When an O atom (bonded to 2 Ga and 1 Zn; to 2 Ga and 2 Zn without the defect; 2.87 Å from the defect) at an O vacancy (charge +2; the missing O was bonded to 3 Ga; nearest metals Ga at 2.7 Å, Ga at 2.7 Å, Ga at 3.3 Å, Zn at 3.3 Å and Ga at 3.3 Å) in amorphous GaZnO_x (Ga/Zn = 2/1) is calculated with LAK on r²SCAN geometries (remark: such values missed their lab check; a learned potential made the glass), the quadrupole coupling C_Q of ¹⁷O is 3.75 MHz. When an O atom (bonded to 1 In and 3 Zn at 1.95 to 2.21 Å) in amorphous InZnO_x (In/Zn = 1/5) (defect-free, quenched sample 4) is calculated with r²SCAN with semicore states (remark: such values missed their lab check; a learned potential made the glass), the quadrupole coupling C_Q of ¹⁷O is 2.77 MHz. We ran HSE06 on r²SCAN geometries on an O atom (bonded to 3 In and 1 Zn; 3.14 Å from the defect) at an O vacancy with one H 4.1 Å away (charge +1; as H on metal; the missing O was bonded to 4 In; the metals nearest to the vacant site are In at 2.2 Å, In at 2.3 Å, In at 2.5 Å, In at 2.7 Å and Zn at 2.9 Å) in amorphous InZnO_x (In/Zn = 5/1) (remark: such values missed their lab check; a learned potential made the glass) and found that its quadrupole coupling C_Q of ¹⁷O is 2.58 MHz. We ran r2SCAN on an O atom (bonded to 3 Ga; 2.64 Å from the defect) at interstitial H (charge -1; as H on metal; nearest metals Ga at 1.5 Å, Zn at 2.1 Å, Ga at 2.7 Å, Zn at 2.9 Å and Ga at 3.1 Å) in amorphous GaZnO_x (Ga/Zn = 1/1) (remark: such values missed their lab check; a learned potential made the glass; usually not the lowest form at this charge; includes a lasting rearrangement of the glass) and found that its quadrupole coupling C_Q of ¹⁷O is 5.04 MHz and its field-gradient asymmetry η is 0.50. When an O atom (bonded to 1 In and 2 Ga; 2.91 Å from the defect) at an O vacancy holding one H (charge +1; as H on metal; the missing O was bonded to 1 In, 1 Ga and 1 Zn; nearest metals Ga at 1.9 Å, Zn at 1.9 Å, In at 2.2 Å, Ga at 3.5 Å and Ga at 3.5 Å) in amorphous InGaZnO4 (cooled at 3 K/ps) is calculated with LAK on r²SCAN geometries (remark: such values missed their lab check; a learned potential made the glass), the quadrupole coupling C_Q of ¹⁷O is 5.19 MHz. We ran LAK on r²SCAN geometries on an O atom (bonded to 3 In and 1 Zn; 3.97 Å from the defect) at an O vacancy holding one H (charge +1; as H on metal; the missing O was bonded to 3 In and 1 Zn; nearest metals In at 1.9 Å, In at 2.3 Å, In at 2.3 Å, Zn at 2.7 Å and In at 3.3 Å) in amorphous InZnO_x (In/Zn = 2/1) (remark: such values missed their lab check; a learned potential made the glass; the sign means little, as η is near 1) and found that its quadrupole coupling C_Q of ¹⁷O is 1.92 MHz. We ran LAK on r²SCAN geometries on an O atom (bonded to 1 In and 2 Ga; 2.82 Å from the defect) at interstitial H (charge -1; as H on metal; nearest metals Zn at 1.7 Å, In at 1.9 Å, Zn at 2.5 Å, Ga at 2.9 Å and In at 3.2 Å) in In-Ga-Zn oxide (amorphous, 5:1:3 metal atomic ratio) (remark: such values missed their lab check; a learned potential made the glass; usually not the lowest form at this charge) and found that its quadrupole coupling C_Q of ¹⁷O is 5.34 MHz. We ran LAK on r²SCAN geometries on an O atom (bonded to 2 Ga and 1 Zn; 2.86 Å from the defect) at an O vacancy holding one H (charge -1; as H on metal; the missing O was bonded to 1 Ga and 2 Zn; nearest metals Zn at 1.3 Å, Zn at 2.0 Å, Ga at 2.7 Å, Ga at 3.2 Å and Ga at 3.4 Å) in amorphous GaZnO_x (Ga/Zn = 1/2) (remark: such values missed their lab check; a learned potential made the glass; metals trap two of the electrons, and in HSE06 such forms are almost never as stable as charge +1) and found that its quadrupole coupling C_Q of ¹⁷O is 5.40 MHz. When an O atom (bonded to 2 In and 1 Zn; 3.29 Å from the defect) at an O vacancy with one H 3.9 Å away (charge +1; as H on metal; the missing O was bonded to 1 In and 3 Zn; the metals nearest to the vacant site are Zn at 2.0 Å, Zn at 2.1 Å, Zn at 2.4 Å, In at 2.5 Å and In at 3.0 Å) in In-Ga-Zn oxide (amorphous, 3:1:1 metal atomic ratio) is calculated with r2SCAN (remark: such values missed their lab check; a learned potential made the glass), the quadrupole coupling C_Q of ¹⁷O is 3.37 MHz and the field-gradient asymmetry η is 0.56. We ran HSE06 on r²SCAN geometries on an O atom (bonded to 2 Ga and 2 Zn; to 2 Ga and 1 Zn without the defect; 3.76 Å from the defect) at interstitial H (charge +1; as a hydroxyl; nearest metals Zn at 2.3 Å, Ga at 2.4 Å, Zn at 2.5 Å, Ga at 2.6 Å and Zn at 3.1 Å) in In-Ga-Zn oxide (amorphous, 1:1:4 metal atomic ratio) (remark: such values missed their lab check; a learned potential made the glass; includes a lasting rearrangement of the glass) and found that its quadrupole coupling C_Q of ¹⁷O is 4.48 MHz. When an O atom (bonded to 3 Ga; 2.86 Å from the defect) at an O vacancy holding one H (charge -1; as H on metal; the missing O was bonded to 3 Ga; nearest metals Ga at 1.4 Å, Ga at 1.9 Å, Ga at 2.0 Å, Ga at 3.2 Å and Ga at 3.5 Å) in amorphous InGaO_x (In/Ga = 1/5) is calculated with HSE06 on r²SCAN geometries (remark: such values missed their lab check; a learned potential made the glass; metals trap two of the electrons, and in HSE06 such forms are almost never as stable as charge +1), the quadrupole coupling C_Q of ¹⁷O is 5.41 MHz. We ran LAK on r²SCAN geometries on an O atom (bonded to 1 Ga and 3 Zn; 3.45 Å from the defect) at an O vacancy holding two H (charge 0; as two H on metals; the missing O was bonded to 4 Zn; nearest metals Zn at 2.0 Å, Zn at 2.1 Å, Zn at 2.4 Å, Zn at 2.8 Å and Zn at 2.9 Å) in amorphous Ga-Zn oxide (Ga:Zn = 1:5) (remark: such values missed their lab check; a learned potential made the glass; includes a lasting rearrangement of the glass) and found that its quadrupole coupling C_Q of ¹⁷O is -3.12 MHz. When an O atom (bonded to 2 In and 2 Zn; 3.61 Å from the defect) at interstitial H (charge -1; as a hydroxyl; nearest metals Zn at 2.4 Å, Zn at 2.4 Å, Zn at 2.5 Å, Zn at 2.8 Å and In at 2.9 Å) in In-Ga-Zn oxide (amorphous, 1:1:2 metal atomic ratio) is calculated with HSE06 on r²SCAN geometries (remark: such values missed their lab check; a learned potential made the glass; it may ionize in a larger cell; metals trap two of the electrons, and in HSE06 such forms are almost never as stable as charge +1; includes a lasting rearrangement of the glass), the quadrupole coupling C_Q of ¹⁷O is -2.52 MHz. When an O atom (bonded to 1 In, 1 Ga and 1 Zn; 3.85 Å from the defect) at an O vacancy (charge 0; the missing O was bonded to 2 In, 1 Ga and 1 Zn; nearest metals Zn at 1.7 Å, Ga at 2.0 Å, In at 2.4 Å, In at 2.6 Å and Ga at 3.2 Å) in amorphous In-Ga-Zn oxide (In:Ga:Zn = 4:1:1) is calculated with HSE06 on r²SCAN geometries (remark: such values missed their lab check; a learned potential made the glass), the quadrupole coupling C_Q of ¹⁷O is 5.26 MHz. We ran HSE06 on r²SCAN geometries on an O atom (bonded to 2 Ga and 1 Zn; 2.55 Å from the defect) at interstitial H (charge -1; as H on metal; nearest metals Zn at 1.7 Å, In at 1.8 Å, Ga at 2.8 Å, Ga at 2.9 Å and Ga at 3.4 Å) in In-Ga-Zn oxide (amorphous, 1:4:1 metal atomic ratio) (remark: such values missed their lab check; a learned potential made the glass; usually not the lowest form at this charge) and found that its quadrupole coupling C_Q of ¹⁷O is 4.52 MHz. We ran LAK on r²SCAN geometries on an O atom (neighbours Ga at 1.89 Å (which has 4 O), Ga at 1.92 Å (4 O), Ga at 1.93 Å (5 O); 2.17 Å from the defect) at an O vacancy holding one H (charge +1; as H on metal; the missing O was bonded to 3 Ga; nearest metals Ga at 1.9 Å, Ga at 2.0 Å, Ga at 2.4 Å, Ga at 2.8 Å and Ga at 3.6 Å) in Ga2O3 in the amorphous state (remark: such values missed their lab check; a learned potential made the glass) and found that its quadrupole coupling C_Q of ¹⁷O is 6.11 MHz and its field-gradient asymmetry η is 0.14. We ran LAK on r²SCAN geometries on an O atom (bonded to 4 In at 2.13 to 2.24 Å) in amorphous InGaO_x (In/Ga = 3/1) (defect-free, quenched sample 7) (remark: such values missed their lab check; a learned potential made the glass) and found that its quadrupole coupling C_Q of ¹⁷O is 2.58 MHz. We ran HSE06 on r²SCAN geometries on an O atom (bonded to 4 Zn; 3.59 Å from the defect) at an O vacancy holding one H (charge +1; as H on metal; the missing O was bonded to 1 Ga and 3 Zn; nearest metals Zn at 1.7 Å, Zn at 2.1 Å, Ga at 2.7 Å, Zn at 2.7 Å and Ga at 3.5 Å) in In-Ga-Zn oxide (amorphous, 1:3:6 metal atomic ratio) (remark: such values missed their lab check; a learned potential made the glass) and found that its quadrupole coupling C_Q of ¹⁷O is 2.18 MHz. When an O atom (bonded to 1 In and 3 Ga; to 3 Ga without the defect; 3.34 Å from the defect) at interstitial H (charge -1; as a hydroxyl; nearest metals Ga at 2.4 Å, Ga at 2.6 Å, In at 2.6 Å, Ga at 2.7 Å and In at 3.0 Å) in amorphous In-Ga oxide (In:Ga = 1:2) is calculated with HSE06 on r²SCAN geometries (remark: such values missed their lab check; a learned potential made the glass; metals trap two of the electrons, and in HSE06 such forms are almost never as stable as charge +1), the quadrupole coupling C_Q of ¹⁷O is 4.70 MHz. We ran LAK on r²SCAN geometries on an O atom (bonded to 3 In and 1 Zn at 2.07 to 2.30 Å) in amorphous InZnO_x (In/Zn = 1/1) (defect-free, quenched sample 5) (remark: such values missed their lab check; a learned potential made the glass) and found that its quadrupole coupling C_Q of ¹⁷O is 3.36 MHz. When an O atom (bonded to 2 In, 1 Ga and 1 Zn at 1.92 to 2.30 Å) in In-Ga-Zn oxide (amorphous, 1:2:1 metal atomic ratio) (defect-free, quenched sample 7) is calculated with LAK on r²SCAN geometries (remark: such values missed their lab check; a learned potential made the glass), the quadrupole coupling C_Q of ¹⁷O is 3.32 MHz. When an O atom (bonded to 3 In; 3.90 Å from the defect) at an O vacancy (charge +2; the missing O was bonded to 2 In and 1 Ga; nearest metals Ga at 2.0 Å, In at 2.2 Å, In at 2.6 Å, In at 3.0 Å and Ga at 3.4 Å) in amorphous In-Ga oxide (In:Ga = 2:1) is calculated with r2SCAN (remark: such values missed their lab check; a learned potential made the glass), the quadrupole coupling C_Q of ¹⁷O is 4.24 MHz and the field-gradient asymmetry η is 0.49. When an O atom (bonded to 1 In and 2 Ga; 3.41 Å from the defect) at interstitial H (charge +1; as a hydroxyl; nearest metals Ga at 2.4 Å, In at 2.5 Å, In at 2.8 Å, In at 2.9 Å and In at 3.0 Å) in In-Ga-Zn oxide (amorphous, 3:2:1 metal atomic ratio) is calculated with LAK on r²SCAN geometries (remark: such values missed their lab check; a learned potential made the glass), the quadrupole coupling C_Q of ¹⁷O is 4.61 MHz. We ran r2SCAN on an O atom (bonded to 3 In and 1 Ga; to 2 In and 1 Ga without the defect; 2.79 Å from the defect) at interstitial H (charge -1; as a hydroxyl; nearest metals Ga at 2.3 Å, Zn at 2.5 Å, In at 2.6 Å, In at 2.8 Å and Zn at 2.8 Å) in In-Ga-Zn oxide (amorphous, 3:1:2 metal atomic ratio) (remark: such values missed their lab check; a learned potential made the glass; it may ionize in a larger cell; metals trap two of the electrons, and in HSE06 such forms are almost never as stable as charge +1) and found that its quadrupole coupling C_Q of ¹⁷O is -3.01 MHz and its field-gradient asymmetry η is 0.54.